DFT results

* amorphous SiO$_{2}$ with 4.1 OH/nm², reaction O-H* + Si(nBu)(OH)3 → O-Si(nBu)(OH)2* + H2O (Si(nBu)(OH)3 = butyltrihydroxysilane), lateral cell area: 1.45 nm²: r²SCAN+rVV10 (remark: one patch of a glass that a learned potential made; the slab has a lower form) length of the new Si-O bond in the product 1.62 Å
* InGaZnO$_{4}$ in #10, manganese incorporated on the gallium sublattice (Mn$_{Ga}$), row-ordered Ga/Zn, charge state 0, S = 2, approximately Cs symmetry: HSE06 net spin on all the Ga atoms 0.01 electrons, net spin on all the In atoms 0.01 electrons, net spin on all the Mn atoms 3.78 electrons, net spin on all the O atoms 0.18 electrons, net spin on all the Zn atoms 0.02 electrons